First-principles data

[r2SCAN+D4] ordered W₀.₂₅Mo₀.₇₅Se₀.₅S₁.₅ (P6̄m2, no. 187): total magnetic moment per atom = 0.0 μB per atom